DFT results

DFT (r2SCAN) run on alpha-beryllium oxide, As_{Be} finished: minimum As–O interatomic distance in charge state +3 = 1.69 Å, As off-site displacement, q = +3 = 0.03 Å, minimum As–O interatomic distance in charge state +2 = 1.83 Å, As off-site displacement, q = +2 = 0.06 Å, minimum As–O interatomic distance in charge state +1 = 1.92 Å, As off-site displacement, q = +1 = 0.05 Å
DD-PBE0 + transition-state theory with r²SCAN prefactors run on H_i in a-In₂O₃, sample-averaged value (remark: a learned potential made the glass; the activation energy is too high, to judge by measurements) finished: activation energy of the defect's diffusivity at charge +1, 100 to 400 °C = 1.25 eV
CCSD(T)//PBE0-D3(BJ) run on the gas-phase reaction La(vinyl)3 → LaH(vinyl)2 + C2H2 (remark: not checked against measurements) finished: ΔH(298 K) of reaction = 186.1 kJ mol⁻¹
transition-state theory on RPBE//r²SCAN+rVV10 run on otherwise H-terminated Si(001)-(2×1) with rebonded SB steps, reaction GeH4(g) → GeH3* + H* (dissociative adsorption) at two neighbouring rebonded atoms at a step's foot (bare Si and bare Si), 4.73 nm² surface cell (remark: r2SCAN+rVV10 missed its lab check on barriers) finished: log10 of the number of barrier crossings per second per free site from the gas at 1 Torr, 400 °C = 1.2, log10 of the number of barrier crossings per second per free site from the gas at 1 Torr, 600 °C = 1.6, log10 of the number of barrier crossings per second per free site from the gas at 1 Torr, 800 °C = 1.9, log10 of the number of barrier crossings per second per free site from the gas at 1 Torr, 1000 °C = 2.2
RPBE//rev-vdW-DF2 run on the reaction SiH3N(C(CH3)(NCH(CH3)2))(CH(CH3)2)* → iPr-amd* + SiH3* on Ni/Si-terminated NiSi(111), iPr-amd: N,N'-diisopropylacetamidinate finished: transition-state level on the energy profile, with the gas-phase reactant as zero = 1.51 eV
transition-state theory on rev-vdW-DF2//r²SCAN+rVV10 run on clean W(110) surface, dicarbonyl(methylcyclopentadienyl)(nitrosyl)molybdenum adsorbed on a full inhibitor layer of acetylacetone (enol) (bound by Hacac → C5H7O2* + ½ H2; 2.7 per nm²), less one molecule per cell,, surface cell area 1.48 nm², p = 10 Pa (remark: not checked against measurements; the adsorbed molecule has taken so much charge that it has all but reacted; with estimated vibrations) finished: lg θ_eq for molecular adsorption at 250 °C, with no reactions considered = 0.0
DFT (r2SCAN) run on W substituting for Sc at the Σ5 (310)[001] symmetric tilt grain boundary in L12 Al3Sc, one solute atom per 1.06 nm² (remark: not checked against measurements) finished: impurity segregation energy at the most favourable site with respect to a substitutional lattice site in bulk Al₃Sc (negative = exothermic) = -0.78 eV
r²SCAN-D4//ωB97X-D3(BJ) run on the gas-phase dissociative ionization e⁻ + CoCl3 → CoCl2⁺ + Cl + 2 e⁻ (remark: not checked against measurements) finished: reaction threshold energy from thermochemistry at 0 K = 12.49 eV
PBEsol (partly with r²SCAN force constants) + T-matrix and Boltzmann transport run on wurtzite AlN [P63mc], Ce on Al's site, charge +1, no free-carrier scattering, 1e20 defects/cm³, averaged over directions (remark: the same calculation in r2SCAN missed its lab check on dopants that give free carriers; the defect's scattering is probably a little low) finished: κ_ph at T = 200 K = 123 W/(m·K), κ_ph at T = 400 K = 84.2 W/(m·K), κ_ph at T = 600 K = 63.3 W/(m·K)
r²SCAN+rVV10//rev-vdW-DF2 run on the reaction Ir(Me-amd)* + O* → Ir* + CH3NC(CH3)(O)NCH3* on Ir(111), Me-amd: N,N'-dimethylacetamidinate (remark: the same calculation in rev-vdW-DF2 missed its lab check; the saddle is only one stage's, and another may be higher; DFT didn't follow the whole path) finished: transition-state energy relative to the separately adsorbed reactants = 1.60 eV
PBE0-D3(BJ)//ωB97X-D3(BJ) run on CH₂ClCH₂ + H channel of gas-phase C₂H₅Cl dissociation, parent molecule: chloroethane (remark: not checked against measurements) finished: ΔE_diss(0 K) = 4.14 eV
rev-vdW-DF2 run on Ru(CH₃)Cl(CO)₃(ads) on RuAl(100) with Al termination (remark: some starts fell apart, so it may be short-lived) finished: closest Ru(ads)–Al(surf) contact = 2.78 Å, closest O(ads)–Al(surf) contact = 2.08 Å, closest Cl(ads)–Al(surf) contact = 2.32 Å, longest Ru-C bond length in the adsorbate = 2.19 Å, longest C-O bond length in the adsorbate = 1.21 Å, adsorbate Ru–Cl bond length = 2.61 Å
r²SCAN ΔSCF on r²SCAN+rVV10 geometries run on amorphous InGaZnO₄ with a surface OH density of 6.9 nm⁻², C atom (in C3H9Si; bonded to 3 H and Si; one of 3 alike) of the adsorbed product of the step O-H* + SiMe3(NMe2) → O-SiMe3* + HNMe2, areal coverage of 0.86 per square nanometer (remark: its lab check passed, but had no case like this; one small patch, and a learned potential made the glass; the surface is metastable, as it has a lower form; the product may have lower forms) finished: C 1s binding energy (referenced to the vacuum level of the adsorbate-free surface, calibrated to one measured line) = 288.81 eV
r²SCAN + Boltzmann transport with a constant relaxation time run on Pt₅GaP [P4/mmm], cell and coordinates from the r²SCAN meta-GGA (remark: this method missed its lab check on Hall coefficients for a constant mean free path; the lattice has imaginary phonons at 295 K in one or more functionals; a component's sign depends on the scattering that is assumed) finished: ordinary R_H at 295 K (H ∥ a, low-field limit, negative if electron-like) = 8.52 ×10⁻¹⁰ m³/C, ordinary Hall resistivity per unit field ρ_H/B at 295 K for weak B along c (negative for electron-like conduction) = 10.9 ×10⁻¹⁰ m³/C, 295 K ordinary Hall coeff. (low field, avg. over directions, − for electrons, + for holes) = 9.32 ×10⁻¹⁰ m³/C
r²SCAN (VASP) run on ruthenium [Fm-3m], substitutional Mo on the Ru site at the (111) intrinsic stacking fault finished: relaxation volume at a bulk-like site far from the fault plane = 2.2 Å³
HSE06 ΔSCF on r²SCAN geometries run on amorphous mixed oxide of indium, gallium and zinc in the atomic proportions 1:4:1, Ga atom (neighbours O at 1.83, 1.86 and 1.89 Å; H at 1.56 Å; nearest metal Zn at 2.99 Å; 1.56 Å from the defect) at interstitial H (charge -1; as H on metal; nearest metals Ga at 1.6 Å, Ga at 2.5 Å, In at 2.7 Å, Ga at 2.9 Å and Ga at 3.4 Å) (remark: not checked against measurements; a learned potential made the glass; usually not the lowest form at this charge; without the cell's charged background, about 0.2 eV higher per unit of positive charge) finished: Ga 2p core-level binding energy shift relative to the Ga average in the defect-free film = -0.41 eV